{"compound": "K5AgO2Se", "space_group": "P4/mmm", "method": "HSE06 hybrid DFT", "calculated band-gap energy [eV]": 2.77}
{"compound": "Sn2SeSO10", "space_group": "C2", "system": "at 1.5 GPa", "method": "r2SCAN meta-GGA", "V/N [Å³/atom]": 13.5}
{"compound": "lead iron molybdenum oxide Pb2FeMoO6", "space_group": "Fm-3m", "method": "LAK", "remark": "doubtful: it includes the strain energy of another functional's geometry", "heat of formation [eV/atom]": -1.83}
{"compound": "C6Cl2N2S4", "space_group": "P2_1/c", "method": "HSE06+D3(BJ)", "calculated min. direct gap [eV]": 1.404, "hole effective mass (harmonic mean over directions) [m_0]": 3.207}
{"compound": "intermetallic Hf2Pd2GaBi", "space_group": "P-4m2", "method": "CAM-B3LYP", "calculated band-gap energy [eV]": 2.46}
{"compound": "intermetallic BaCu2Bi4", "space_group": "Cmmm", "system": "under biaxial strain of -1.6% in the (010) plane", "method": "rev-vdW-DF2", "V/N [Å³/atom]": 27.8}
{"compound": "intermetallic Ba6MgAg", "space_group": "I4/mmm", "method": "vdW-DF-cx", "remark": "doubtful: it includes the strain energy of another functional's geometry", "heat of formation [eV/atom]": -0.03}
{"compound": "ScGa2AlN4", "space_group": "Pm", "system": "at 2 GPa", "method": "DFT (PBEsol)", "electron effective mass [m_0]": 0.28}
{"compound": "Sn2Pt3S5Se5", "space_group": "P3m1", "system": "8 GPa", "method": "DFT-LDA", "density of electronic states g(E) within roughly 0.4 eV on either side of the Fermi level [states/eV per atom]": 0.199}
{"compound": "SrGaP2O8", "space_group": "C2/m", "method": "r2SCAN meta-GGA", "V/N [Å³/atom]": 12.7}
{"compound": "C22H10Cl4N2", "space_group": "P-1", "system": "1 GPa", "method": "HSE06+D3(BJ)", "calculated min. direct gap [eV]": 2.054}
{"compound": "Co2Pd2Ni3", "space_group": "C2/m", "method": "PBEsol+DMFT", "largest paramagnetic-state d-shell local moment at long times [μB]": 1.511, "maximum instantaneous local moment of a d shell [μB]": 1.846, "effective mass enhancement": 3.545}
{"compound": "vanadium sulfide VS3", "space_group": "Cmcm", "system": "1 GPa", "method": "r2SCAN+D3(BJ)", "density of electronic states g(E) within roughly 0.2 eV on either side of the Fermi level [states/eV per atom]": 0.313}
{"compound": "ZrTi2Pd5", "space_group": "I4/mmm", "method": "r2SCAN+D3(BJ)", "density of electronic states g(E) within roughly 0.4 eV on either side of the Fermi level [states/eV per atom]": 0.642, "energy relative to the Imm2 ordering [meV/atom]": 12.56}
{"compound": "Cr6NiPt", "space_group": "Pm-3", "method": "DFT-LDA", "heat of formation [eV/atom]": 0.01}
{"compound": "RbScSSe", "space_group": "R3m", "method": "SevenNet-l3i5 (machine-learned potential)", "B_0 [GPa]": 43}